Simulation summary

Crystal	Symmetry	Theory	K0 [GPa]
Hf₂Pt₂S₃Se₅	Cm	PET-OMat-S+D3(BJ) (machine-learned potential)	41
SrNbIr	P4/nmm	DFT-PBEsol	66